monoclinic CsRhSn2S6 (C2/m) by GGA-PBE => ΔEf -0.70 eV/atom
orthorhombic CoTiF8 (Imm2) by r2SCAN+U => ΔEf -2.60 eV/atom
V4SeS3 (P-6m2) by r²SCAN => ΔEf -1.24 eV/atom
orthorhombic LaMoF7 (Pmmn) by r2SCAN+rVV10 => ΔEf -3.49 eV/atom
tetragonal Ag3CuS2 (I4_1/a) by r²SCAN => ΔEf -0.15 eV/atom
Li2Fe5S8 (P2) by r²SCAN => ΔEf -0.70 eV/atom
B8 BaO by r2SCANh => ΔEf -2.74 eV/atom; vs expt.: BaO (rock-salt, Fm-3m): formation enthalpy -133.4 kcal/mol (298 K)
RhH (Fm-3m) by r²SCAN => ΔEf 0.05 eV/atom
SrCoO2 (I-42d) by r2SCAN+U+rVV10 => ΔEf -2.06 eV/atom
monoclinic Na2WTcO6 (C2/m) by r2SCAN+U => ΔEf -2.11 eV/atom
HfSnO3 (R3m) by r2SCAN+rVV10 => ΔEf -2.75 eV/atom
orthorhombic MgPdAs (Pnma) by r²SCAN => ΔEf -0.57 eV/atom
triclinic AlB3O6 (P-1) by r2SCAN+rVV10 => ΔEf -2.74 eV/atom
VOBr2 (Imm2) by r2SCAN+rVV10 => ΔEf -1.65 eV/atom
orthorhombic KUTaO6 (Cmme) by r²SCAN => ΔEf -2.99 eV/atom
trigonal ThPtC6 (P-3m1) by r²SCAN => ΔEf -0.23 eV/atom